DFT results

crystal, symmetry, case, method, remark, result
CoIr7, "Fm-3m, cubic", -, r²SCAN, -, density of states within about 0.2 eV of the Fermi level 0.773 states/eV per atom; spin polarisation near the Fermi level -7.83 %; largest spin moment on one atom 2.270 μB
Zr4PdAu, "Cmmm, orthorhombic", -, HSE, -, density of states within about 0.2 eV of the Fermi level 0.417 states/eV per atom; shear modulus (Hill average) 54.04 GPa; Young's modulus (Hill average) 142.2 GPa; Poisson's ratio (Hill average) 0.316; longitudinal speed of sound in a polycrystal 4.723 km/s; transverse speed of sound in a polycrystal 2.452 km/s
TaSe2, "R-3m, rhombohedral", -, HISS, -, density of states within about 0.2 eV of the Fermi level 0.436 states/eV per atom; mean Fermi velocity 6.226 10⁵ m/s
HfAuZn2, "F-43m, cubic", -, TM, -, density of states within about 0.2 eV of the Fermi level 0.326 states/eV per atom; mean Fermi velocity 7.149 10⁵ m/s
Sc2RuPd, "P4/mmm, tetragonal", -, r2SCAN+SOC, doubtful, density of states within about 0.2 eV of the Fermi level 0.275 states/eV per atom
Ti3B2, "P4/mbm, tetragonal", -, LDA, -, density of states within about 0.2 eV of the Fermi level 1.074 states/eV per atom
Ba2Zn3, "R-3m, rhombohedral", -, LDA, -, density of states within about 0.2 eV of the Fermi level 1.048 states/eV per atom
CuGaSe2, "P3m1, trigonal", on the lattice of CuInSe2, LDA, -, density of states within about 0.2 eV of the Fermi level 0.236 states/eV per atom
Sr2CuAuO4, "P4/mmm, tetragonal", -, mBEEF, doubtful: the cell isn't fully relaxed, density of states within about 0.2 eV of the Fermi level 0.616 states/eV per atom; spin polarisation near the Fermi level -61.65 %; largest spin moment on one atom 0.110 μB
Mg2ZnSi, "Amm2, orthorhombic", -, r²SCAN, -, "density of states within about 0.2 eV of the Fermi level 0.261 states/eV per atom; mean Fermi velocity 9.180 10⁵ m/s; Drude plasma energy (mean over directions) 5.834 eV; resistivity times mean free path, ρλ (mean over directions) 14.71 10⁻¹⁶ Ω m²"
MgLaAg2, Fm-3m, -, N12-SX, -, density of states within about 0.2 eV of the Fermi level 0.776 states/eV per atom; mean Fermi velocity 5.500 10⁵ m/s
VAl, "Cmcm, orthorhombic", -, r²SCAN, -, density of states within about 0.2 eV of the Fermi level 0.568 states/eV per atom; mean Fermi velocity 3.303 10⁵ m/s; energy relative to the Cmmm structure 109.2 meV/atom
AuCuAsO4, "I-4, tetragonal", -, MGGAC, -, density of states within about 0.2 eV of the Fermi level 0.443 states/eV per atom
BaMgAg2In, "I-4m2, tetragonal", -, HSE, -, density of states within about 0.2 eV of the Fermi level 0.467 states/eV per atom
WMn2Si, "Fm-3m, cubic", -, r2SCAN+rVV10, -, density of states within about 0.2 eV of the Fermi level 0.330 states/eV per atom; mean Fermi velocity 2.164 10⁵ m/s
Y2FeZnC, "P4/mmm, tetragonal", +1.2% uniaxial strain along [110], r²SCAN, -, "density of states within about 0.2 eV of the Fermi level 0.401 states/eV per atom; energy relative to the unstrained cell 0.918 meV/atom; uniaxial stress, positive in tension 1.379 GPa"